| Compound | Space group | Case | Theory | Remark | Result |
|---|---|---|---|---|---|
| zinc-blende GaP | F-43m, no. 216 | Cu dopant on a Ga site (CuGa), net spin 2 μB at charge 0 and 1 μB at charge -1 | HSE06 | - | mass-weighted atomic displacement between the relaxed 0 and -1 charge states 1.60 amu^½ Å; maximum displacement of any atom between the q = 0 and q = -1 geometries 0.07 angstrom |
| w-AlN | - | C dopant on an Al site (CAl), net spin 1 μB at charge -2 and 0 μB at charge -3, in a metastable form at charge -3 | DD-r2SCAN | it has rearranged away from the named sites; one charge is never the lowest (negative U) | mass-weighted atomic displacement between the relaxed -2 and -3 charge states 6.62 amu^½ Å; maximum displacement of any atom between the q = -2 and q = -3 geometries 1.37 angstrom |
| β-Ga2O3 | C2/m | Os on Ga's site, on the Ga site with 6 O neighbours at a mean 2.00 Å, net spin 3 μB at charge +2 and 2 μB at charge +1 | HSE06 | - | mass-weighted atomic displacement between the relaxed +2 and +1 charge states 1.50 amu^½ Å; maximum displacement of any atom between the q = +2 and q = +1 geometries 0.10 angstrom |
| near-interface oxygen vacancy in a-La2O3/a-SiO2 | - | 1.8 Å into the amorphous La2O3 from interface 1, at a site bonded to 4 La | HSE06 | one site in one model; the glass itself may hold the carrier; the defect moves or rebonds away from this site; not converged with the cell's size; a lower structure may be missing; this method missed its lab check; includes rebonding | ΔQ between the relaxed geometries of charge states +2 and 0 22.3 amu^½ Å |
| monoclinic ZrO2 | P21/c, no. 14 | interstitial C (C(i)), net spin 1 μB at charge +1 and 0 μB at charge 0 | r2SCAN | one charge is never the lowest (negative U) | mass-weighted atomic displacement between the relaxed +1 and 0 charge states 1.96 amu^½ Å; maximum displacement of any atom between the q = +1 and q = 0 geometries 0.25 angstrom |
| alpha-quartz SiO2 | - | C dopant on a Si site neighboring interstitial H (C(Si)–H(i)), net spin 0 μB at charge +1 and 1 μB at charge 0, in a metastable form at charge 0 | HSE06 | one charge is never the lowest (negative U) | mass-weighted atomic displacement between the relaxed +1 and 0 charge states 3.06 amu^½ Å; maximum displacement of any atom between the q = +1 and q = 0 geometries 0.73 angstrom |
| rutile SnO2 | P42/mnm | Co on Sn's site, net spin 1 μB at charge 0 and 2 μB at charge -1, in a metastable form at charge -1 | HISS | a lower electronic state was found | mass-weighted atomic displacement between the relaxed 0 and -1 charge states 1.61 amu^½ Å; maximum displacement of any atom between the q = 0 and q = -1 geometries 0.15 angstrom |
| alpha-Al2O3 | R-3c | interstitial Fe, net spin 1 μB at charge -1 and 2 μB at charge -2 | DD-r2SCAN | one charge is never the lowest (negative U); the spin is unsure | mass-weighted atomic displacement between the relaxed -1 and -2 charge states 6.38 amu^½ Å; maximum displacement of any atom between the q = -1 and q = -2 geometries 0.69 angstrom |
| zinc-blende GaAs | - | Be dopant on a Ga site neighboring a missing Ga atom (BeGa–VGa), net spin 2 μB at charge -2 and 1 μB at charge -3 | r2SCAN | the pair isn't bound at some charges | mass-weighted atomic displacement between the relaxed -2 and -3 charge states 2.02 amu^½ Å; maximum displacement of any atom between the q = -2 and q = -3 geometries 0.10 angstrom |
| A-La2O3 | - | Fe dopant on a La site (FeLa), net spin 5 μB at charge +4 and 4 μB at charge +3 | HISS | the same atoms are lower as another defect; may be a broken-symmetry spin state | mass-weighted atomic displacement between the relaxed +4 and +3 charge states 3.05 amu^½ Å; maximum displacement of any atom between the q = +4 and q = +3 geometries 0.38 angstrom |
| bixbyite In2O3 | Ia-3, no. 206 | Mg dopant on an In site neighboring a missing In atom (MgIn–VIn), on the In site with 6 O neighbours at a mean 2.18 Å and the In site with 6 O neighbours at a mean 2.19 Å, net spin 0 μB at charge -2 and 1 μB at charge -3, in a metastable form at charge -2 | HISS | one charge is never the lowest (negative U); the pair isn't bound at some charges | mass-weighted atomic displacement between the relaxed -2 and -3 charge states 7.65 amu^½ Å; maximum displacement of any atom between the q = -2 and q = -3 geometries 1.40 angstrom |
| rhombohedral LaAlO3 | - | Cu dopant on an Al site (CuAl), net spin 1 μB at charge -1 and 0 μB at charge -2 | r2SCAN | - | mass-weighted atomic displacement between the relaxed -1 and -2 charge states 2.40 amu^½ Å; maximum displacement of any atom between the q = -1 and q = -2 geometries 0.14 angstrom |
| wurtzite GaN | P63mc | Mn on Ga's site next to Sn on Ga's site, net spin 3 μB at charge +2 and 4 μB at charge +1 | HSE06 | the pair isn't bound at some charges | mass-weighted atomic displacement between the relaxed +2 and +1 charge states 1.46 amu^½ Å; maximum displacement of any atom between the q = +2 and q = +1 geometries 0.14 angstrom |
| zinc-blende SiGe | F-43m | interstitial H next to interstitial O, an ordered alloy, net spin 0 μB at charge +1 and 1 μB at charge 0, in a metastable form at charge 0 | r2SCAN | one charge is never the lowest (negative U); one charge would lose its carrier to a band; depends on the cell's size | mass-weighted atomic displacement between the relaxed +1 and 0 charge states 0.63 amu^½ Å; maximum displacement of any atom between the q = +1 and q = 0 geometries 0.04 angstrom |
| HfZrO4 | Pc | C on O's site, on the O site with 2 Hf + 2 Zr neighbours at a mean 2.19 Å, net spin 1 μB at charge +3 and 0 μB at charge +2 | HSE06 | it has rearranged away from the named sites | mass-weighted atomic displacement between the relaxed +3 and +2 charge states 3.12 amu^½ Å; maximum displacement of any atom between the q = +3 and q = +2 geometries 0.18 angstrom |
| rutile TiO2 | P42/mnm, no. 136 | Au dopant on a Ti site (AuTi), net spin 1 μB at charge 0 and 0 μB at charge -1, in a metastable form at charge 0 and -1 | HISS | one charge is never the lowest (negative U); depends on the cell's size; a lower state was found | mass-weighted atomic displacement between the relaxed 0 and -1 charge states 2.09 amu^½ Å; maximum displacement of any atom between the q = 0 and q = -1 geometries 0.26 angstrom |
| Si2N2O | Cmc21 | Cr on Si's site, net spin 3 μB at charge -3 and 4 μB at charge -4 | DD-r2SCAN | one charge is never the lowest (negative U); the same atoms are lower as another defect; the spin is unsure; an unsure charge correction | mass-weighted atomic displacement between the relaxed -3 and -4 charge states 1.56 amu^½ Å; maximum displacement of any atom between the q = -3 and q = -4 geometries 0.13 angstrom |
| 3C-SiC | - | Au dopant on a Si site (AuSi), net spin 2 μB at charge +1 and 3 μB at charge 0 | HSE06 | - | mass-weighted atomic displacement between the relaxed +1 and 0 charge states 0.58 amu^½ Å; maximum displacement of any atom between the q = +1 and q = 0 geometries 0.05 angstrom |
| zinc-blende ZnSe | - | Se on the Zn site (SeZn), net spin 0 μB at charge +2 and 1 μB at charge +1 | r2SCAN | one charge would lose its carrier to a band | mass-weighted atomic displacement between the relaxed +2 and +1 charge states 5.47 amu^½ Å; maximum displacement of any atom between the q = +2 and q = +1 geometries 0.54 angstrom |
| tungsten substituting for indium near the interface of amorphous HfO2 on amorphous In3GaZn2O8 | - | 0.7 Å into the amorphous In3GaZn2O8 from interface 2, at a site bonded to 6 O | HSE06 | one site in one model; one charge is only metastable; the glass itself may hold the carrier; not converged with the cell's size; includes rebonding | ΔQ between the relaxed geometries of charge states +2 and +1 23.0 amu^½ Å |
| tetragonal SrTiO3 | I4/mcm | Os on Ti's site, net spin 0 μB at charge +4 and 1 μB at charge +3 | DD-r2SCAN | depends on the cell's size; may include a distortion of the host itself | mass-weighted atomic displacement between the relaxed +4 and +3 charge states 1.72 amu^½ Å; maximum displacement of any atom between the q = +4 and q = +3 geometries 0.07 angstrom |
| beta-Si3N4 | - | Ge dopant on a Si site neighboring interstitial H (Ge(Si)–H(i)), net spin 1 μB at charge -2 and 0 μB at charge -3, in a metastable form at charge -2 | HSE06 | it has rearranged away from the named sites; one charge is never the lowest (negative U); the pair isn't bound at some charges | mass-weighted atomic displacement between the relaxed -2 and -3 charge states 3.52 amu^½ Å; maximum displacement of any atom between the q = -2 and q = -3 geometries 0.54 angstrom |
| diamond cubic Si | Fd-3m, no. 227 | interstitial Ru (Ru(i)), net spin 1 μB at charge +1 and 2 μB at charge 0 | HSE06 | - | mass-weighted atomic displacement between the relaxed +1 and 0 charge states 0.70 amu^½ Å; maximum displacement of any atom between the q = +1 and q = 0 geometries 0.03 angstrom |
| O_i near the o-Hf0.5Zr0.5O2(100)/a-SiO2 interface | - | 1.2 Å into the amorphous SiO2 from interface 1, bonded to 1 O + 1 Si at charge +2, bonded to 1 Hf + 1 Si at charge -2 | HSE06 | one site in one model; includes a wider rearrangement of the stack; the defect moves or rebonds away from this site; its depth differs with its charge; this method missed its lab check; includes rebonding | ΔQ between the relaxed geometries of charge states +1 and 0 16.3 amu^½ Å |